Simulation summary

Cu3PSe4 [Pmn21], Sn substituting for Se (site 2 of 3), 1 in 16 by GGA-PBEsol → substitution energy 1.28 eV
Ga4Al2AsSb5 [P3m1, trigonal], Sn_Sb center (site 3 of 5), substituted fraction x = 1/20 by DFT-LDA (remark: doubtful: it includes the strain energy of another functional's geometry) → substitution energy 0.94 eV
Nb4ZnAlC2 [P-6m2, hexagonal], Zr_Nb center (site 1 of 2), substituted fraction x = 1/16 by r2SCAN meta-GGA → substitution energy -0.40 eV
HfSnPtS6, Bi_Pt center in a sheet, substituted fraction x = 1/4 by r2SCAN meta-GGA → substitution energy 1.33 eV
ZnN2O6 [Pa-3], As substituting for N, 1 in 8 by MACE-MPA-0 (machine-learned potential) → substitution energy -1.30 eV
Ca3Mg7Ag4 [C2/m, monoclinic], Pb_Mg center (site 4 of 4), substituted fraction x = 1/21 by HSE06 hybrid DFT → substitution energy -0.38 eV
tetradymite-type Sb2SeTe2, As_Se center, substituted fraction x = 1/13 by r²SCAN+D3(BJ) → substitution energy 1.04 eV
Hf4MoGe3 [C2/c, monoclinic], Si_Ge center (next to 2 Ge and 8 Hf), substituted fraction x = 1/12 by r²SCAN+SOC (remark: doubtful: it includes the strain energy of another functional's geometry) → substitution energy -0.38 eV
Ba3NiO4 [R-3c, rhombohedral], S_O center (next to 6 Ba), substituted fraction x = 1/16 by r²SCAN+rVV10 (remark: doubtful: it includes the strain energy of another functional's geometry) → substitution energy 2.02 eV
Y5Rh2Au [Fmmm, orthorhombic], In_Au center, substituted fraction x = 1/4 by GGA-PBEsol → substitution energy 0.61 eV
Ni3InSnSe2 [R-3m, rhombohedral], P_Se center, substituted fraction x = 1/8 by optPBE-vdW → substitution energy 0.01 eV
TaS2 [R-3m], Te substituting for S (site 2 of 2), 1 in 16 by SevenNet-l3i5 (machine-learned potential) (remark: doubtful: it includes the strain energy of another functional's geometry) → substitution energy 0.97 eV